formula  space group  system  theory  remark  result
alpha-quartz SiO2  P3221  interstitial Si, net spin 0 μB at charge +4 and 1 μB at charge +3, in a metastable form at charge +3  HISS  one charge is never the lowest (negative U); an unsure charge correction; one vibration describes it poorly; such values missed their lab check  Huang–Rhys factor in charge state +4, starting from the geometry of charge state +3 89; effective phonon frequency ħΩ for charge state +4 in the +4/+3 configuration coordinate diagram 39 meV; effective phonon frequency ħΩ for charge state +3 in the +4/+3 configuration coordinate diagram 22 meV
monoclinic hafnia  P2_1/c, no. 14  Rh(i), μ_tot(q = 0) = 1 μB, μ_tot(q = -1) = 0 μB  DD-r²SCAN  one charge is never the lowest (negative U); a lower electronic state was found; one vibration describes it poorly; such values missed their lab check  Huang–Rhys factor in charge state 0, starting from the geometry of charge state -1 66; effective phonon frequency ħΩ for charge state 0 in the 0/-1 configuration coordinate diagram 16 meV; Huang–Rhys factor in charge state -1, starting from the geometry of charge state 0 92; effective phonon frequency ħΩ for charge state -1 in the 0/-1 configuration coordinate diagram 19 meV